Calculations on YbPdIr (Imma) with SevenNet-l3i5 (machine-learned potential) (remark: doubtful: the cell and its end members may not have kept one structure) yield an energy of mixing from YbIr2 and YbPd2 in the Fd-3m structure of 96.80 meV/atom.